* α-cristobalite SiO₂(101) with a single-silanol density of 4.9 nm⁻², band of the O-H stretch of OH bonded to La (one mode per cell) at the reacting site before the step La-O-H* + HfCl4 → La-O-HfCl3* + HCl (earlier: LaCp3 binds at O-H and loses Cp as CpH, then H2O replaces the grafted group's Cp with OH, releasing CpH (twice)), 1.6 nm² surface cell: DFT-PBEsol (remark: other bonds also changed, which the equation doesn't show) mean bond length ⟨r⟩ of the stretching bonds 0.968 Å